defect chalcopyrite ZnGa2S4 by HSE06 → computed E_g^dir 3.55 eV